| compound | symmetry | system | functional | remark | result | observed |
|---|---|---|---|---|---|---|
| Ca4Y3ScTe8 | R-3m, #166 | point defect Sc_{i}[0], 32-atom cell, μi = μi(pure element) | r²SCAN | - | ΔEf 2.86 eV | - |
| Sn4SeS3C4N4F4 | Pm | - | HSE | - | computed band-gap energy 3.42 eV | - |
| CaF2 (calcium fluoride) | Fm-3m, #225 | (311)-oriented surface, 6.5 Å thin film | DFT-LDA | - | electron affinity 2.31 eV | - |
| Ba4SbTe2Cl | I4/mmm, #139 | (100)-oriented surface, 10.3 Å thin film | r2SCAN+D3(BJ)-ATM | - | surface energy γ 0.37 J/m² | - |
| 1T-hafnium diselenide | - | point defect In_{Hf}, doped with 5.56% indium | TASK | - | computed largest gap near EF 1.369 eV; computed energy separation between the highest filled and lowest empty states 0.000 eV | undoped HfSe2 (P-3m1): band gap 1.1 eV |
| Sb2SeTe2 | Pnma | neutral Sb-on-Se antisite, 40-atom cell | r²SCAN | - | largest single-site spin moment (m_max) 0.280 μ_B | - |
| AuAg5 | P4/mmm, #123 | (101)-oriented surface, 11.2 Å thin film | r2SCAN+D3(BJ)+SOC | doubtful: it includes the strain energy of another functional's geometry | surface energy γ 1.45 J/m² | - |
| BaMg2AuAg | I4mm, #107 | - | GGA-PBEsol | without LO-TO splitting | highest phonon wavenumber at q = 0 (without LO–TO splitting) 246 cm⁻¹ | - |